Calculated properties

| Formula | System | Method | Remark | Result |
|---|---|---|---|---|
| bare W(110) surface | dimethylbis(methylcyclopentadienyl)hafnium adsorbed on a full inhibitor layer of bis(dimethylamino)dimethylsilane (bound by SiMe2(NMe2)2 → SiC4H12N* + C2H6N*; 1.3 per nm²), 10 Pa gas pressure, 1.48 nm² cell | transition-state theory on optB88-vdW//r²SCAN+rVV10 | not checked against measurements; with estimated vibrations | log10 of the equilibrium fractional coverage by the intact molecule, ignoring reactions (250 °C) -7.3 |
| clean TiN (100) facet | reaction [C6H13BO2]* + Ru(tmm)(CO)3 → [C6H13BO2]Ru(tmm)(CO)2* + CO (Ru(tmm)(CO)3 = tricarbonyl(trimethylenemethane)ruthenium) at a full inhibitor layer of pinacolborane (bound by HBpin → HBpin*; 2.2 per nm²), simulation cell cross-section 1.78 nm² | optB88-vdW//r²SCAN+rVV10 | not checked against measurements; a structure isn't fully relaxed; from a constrained structure, not a true saddle; other bonds change too | transition-state energy (relative to the separated reactants) 3.37 eV; activation barrier (from the adsorbed state) 3.88 eV |
| bare Cu(100) surface | MoCl5 adsorbed on a full inhibitor layer of aniline (bound by aniline → C6H6N* + ½ H2; 3.9 per nm²), less one molecule per cell,, simulation cell cross-section 1.01 nm² | transition-state theory on r²SCAN+rVV10 | not checked against measurements; the inhibitors move aside, over an unknown barrier; with estimated vibrations | Arrhenius activation energy of molecular desorption (400 °C) 3.72 eV; log10 of the prefactor of molecular desorption in s⁻¹ (400 °C) 17.6; log10 of the rate constant of molecular desorption in s⁻¹ (250 °C) -18.3; log10 of the rate constant of molecular desorption in s⁻¹ (400 °C) -10.3; log10 of the rate constant of molecular desorption in s⁻¹ (550 °C) -5.2 |
| bare Ru(0001) surface | reaction [C8H17S]* + RuO4 → [C8H17S]ORuO3* at a full inhibitor layer of 1-octanethiol (bound by OctSH → C8H17S* + ½ H2; 5.7 per nm²), simulation cell cross-section 1.57 nm² | optB88-vdW//r²SCAN+rVV10 | not checked against measurements; other bonds change too | reaction energy (from the separated reactants to the adsorbed products) -2.16 eV |
| (2×1)-O/Mo(110) with 1/2 ML of O at 3-fold sites | reaction Ru(tmm)(CO)3 → Ru(tmm)(CO)2* + CO* (Ru(tmm)(CO)3 = tricarbonyl(trimethylenemethane)ruthenium) at a full inhibitor layer of (dimethylamino)trimethylsilane (bound by SiMe3(NMe2) → SiC3H9* + C2H6N*; 1.1 per nm²), less one molecule per cell,, 10 Pa gas pressure, 1.82 nm² cell | transition-state theory on r²SCAN+rVV10 | not checked against measurements; with estimated vibrations | log10 of the prefactor of the reaction from the adsorbed state in s⁻¹ (250 °C) 12.4; log10 of the rate constant of the reaction from the adsorbed state in s⁻¹ (250 °C) 13.0; log10 of the reverse rate constant in s⁻¹ (250 °C) 10.2; log10 of the forward rate per site in s⁻¹, ignoring the reverse reaction (250 °C) 4.2 |
| a-HfO2 (6.7 OH/nm²) | trichloro(cyclopentadienyl)hafnium adsorbed on a full inhibitor layer of butanethiol (bound by BuSH + OH* → C4H9S* + H2O; 3.3 per nm²), simulation cell cross-section 1.19 nm² | r²SCAN+rVV10 | not checked against measurements; includes a rearrangement of the surface; one patch of a glass that a learned potential made | molecular adsorption energy (negative if bound) -1.32 eV |
| a-SiO2 (4.1 OH/nm²) | reaction O-[C3H9Si]* + Ni(dmap)2 → O-Ni(dmap)* + [C3H9Si]dmap (Ni(dmap)2 = bis(1-dimethylamino-2-propoxo)nickel) at a full inhibitor layer of (dimethylamino)trimethylsilane (bound by SiMe3(NMe2) + H* → SiC3H9* + C2H7N; 2.8 per nm²), less one molecule per cell,, simulation cell cross-section 1.45 nm² | r²SCAN+rVV10 | not checked against measurements; its electronic state is in doubt; one patch of a glass that a learned potential made; the slab has a lower form | reaction energy (from the separated reactants to the adsorbed products) 1.29 eV |
| amorphous Al2O3 with 7.2 OH per nm² | reaction O-H* + Ru(EtCp)(NC4H4) → O-Ru(NC4H4)* + EtCpH (Ru(EtCp)(NC4H4) = (ethylcyclopentadienyl)(pyrrolyl)ruthenium), 1.11 nm² cell, gas at 10 Pa | transition-state theory on r²SCAN+rVV10 | this method missed its lab check on sticking probabilities; a lower path may exist; one patch of a glass that a learned potential made; the slab has a lower form | log10 of the prefactor of the reaction from the adsorbed state in s⁻¹ (250 °C) 11.7; log10 of the rate constant of the reaction from the adsorbed state in s⁻¹ (250 °C) -13.3 |